## Sc2AsTe [R-3m, rhombohedral]
r2SCAN+rVV10 results
elongation of the Wulff polyhedron: 1.01
flatness of the Wulff construction: 1
percentage area of the main crystallographic form in the equilibrium habit: 97 %
mean surface energy of the equilibrium morphology: 0.74 J/m2
energy of formation for a particle 5 nanometres in size: -1.375 eV per atom
Wadell sphericity of the Wulff polyhedron: 0.81

## Ca(SH)I [P6_3mc, hexagonal]
DFT-HSE06 results
calculated E_gap: 4.8 eV

## W2NiB2 (010) surface [Immm, orthorhombic]
learned potential, on a structure that it relaxed and DFT didn't results
O adsorption energy from a machine-learned potential (geometry optimized with that potential, not DFT): -0.713 eV

## OsSi2 (101) surface [Cmce, orthorhombic]
r2SCAN+rVV10 results
surface energy σ: 2.0 J/m2